compound & space group & functional & result \\
\hline
AgNa$_2$Rb$_3$F$_9$ & #12 & r2SCAN & bare plasma frequency ω$_{pl}$ 0.51 eV; Fermi-surface rms average of v$_F$ 0.50 ×10⁵ m/s; resistivity–mean free path product (ρλ) 105 ×10⁻¹⁶ Ω m²; lowest free-carrier plasma energy 0.31 eV; maximum plasma frequency 0.74 eV; product of resistivity and electron mean free path along the most favourable axis 52.0 ×10⁻¹⁶ Ω m² \\
Sc$_2$TeO$_6$ (scandium tellurate) & #136 & r2SCAN & NN Te–O separation 1.92 Å; NN Sc–O separation 2.09 Å \\
CdCa$_9$O$_{10}$ & #12 & r2SCAN shifted to the HSE06 gap & long-wavelength refractive index 1.86; optical dielectric constant 3.47; refractive index at 589 nm 1.89; long-wavelength Δn 0.000; birefringence at 589 nm 0.000; V$_d$ 38 \\
InY$_4$Si & #11 & r2SCAN & per-atom electron population of the occupied Y(4d) states 2.0; band center ε_4d − E$_F$ of occupied Y states -1.48 eV; per-atom electron population of the occupied In(5s) states 1.2; band center ε_5s − E$_F$ of occupied In states -5.61 eV; per-atom electron population of the occupied In(5p) states 2.6; band center ε_5p − E$_F$ of occupied In states -1.53 eV \\
InMg$_3$Sr & #11 & r2SCAN & reflectance at 450 nm 69 %; reflectance at 550 nm 66 %; reflectance at 633 nm 65 %; reflectance at 650 nm 64 % \\
La2AuGe3 & Imm2 & r2SCAN & bare plasma frequency ω$_{pl}$ 3.49 eV; Fermi-surface rms average of v$_F$ 4.56 ×10⁵ m/s; resistivity–mean free path product (ρλ) 20.2 ×10⁻¹⁶ Ω m²; lowest free-carrier plasma energy 2.83 eV; maximum plasma frequency 4.07 eV; product of resistivity and electron mean free path along the most favourable axis 14.4 ×10⁻¹⁶ Ω m² \\
AlCrTiC & #164 & r2SCAN & PDOS(E$_F$) of titanium 3d orbitals per eV per atom of Ti 0.45; PDOS(E$_F$) of chromium 3d orbitals per eV per atom of Cr 0.92; PDOS(E$_F$) of aluminum 3p orbitals per eV per atom of Al 0.11; PDOS(E$_F$) of carbon 2p orbitals per eV per atom of C 0.069 \\
Y$_3$Si$_2$ & #71 & r2SCAN & rigidity modulus 43.1 GPa; modulus of elasticity 107 GPa; Poisson's ratio 0.24; ρ$_{calc}$ 4.46 g cm⁻³; hydrostatic bulk modulus 61.7 GPa; universal anisotropic index 1.6 \\
TlBF$_5$ & #2 & r2SCAN & electron effective mass at 3° from [01$\bar{1}$] 1.3 mₑ; effective mass of electrons along the crystallographic a axis 5.6 mₑ \\
AgGd$_5$S$_8$ & #82 & r2SCAN & per-atom electron population of the occupied Ag(4d) states 9.9; occupied Ag 4d band centre relative to the VBM -2.86 eV; per-atom electron population of the occupied Gd(5d) states 1.8; per-atom electron population of the occupied Gd(4f) states 7.1; occupied Gd 4f band centre relative to the VBM -4.77 eV; per-atom electron population of the occupied S(3p) states 4.7 \\
InPd$_3$Sr$_4$ & #25 & r2SCAN & bare intraband plasma frequency ħω_p 2.91 eV; lowest unscreened intraband plasma energy over electric-field directions 1.92 eV; lowest-energy plasmon 6.61 eV; plasmonic figure of merit −ε′/ε″ at 633 nm 0.29; solar absorptance α$_s$ (opaque) 45 %; T$_{vis}$ of a 10 nm film 41 % \\
Bi$_2$Y$_6$Sb$_3$Te & #12 & r2SCAN+rVV10 & band center ε_5p − E$_F$ of occupied Te states -4.17 eV \\